Computed values

a single Ta adatom on Cu(110) under 3% of biaxial tension
functional: transition-state theory on PBEsol with r2SCAN+rVV10's prefactor
remark: not checked against measurements; the adatom is metastable, as it's lower once it enters or rearranges the surface; the prefactor is assumed, and may be tenfold off; only a scale, as the barrier is under 3 kT
per-path rate constant for adatom exchange with a surface atom at 25 °C: 1.1e+11 s⁻¹
per-path rate constant for adatom exchange with a surface atom at 100 °C: 2e+11 s⁻¹
per-path rate constant for adatom exchange with a surface atom at 250 °C: 3.9e+11 s⁻¹
per-path rate constant for adatom exchange with a surface atom at 400 °C: 5.6e+11 s⁻¹